Computed values

PBEsol predicts that Sc2Rh6P [Fm-3m] has a volume of 14.9 A^3/atom.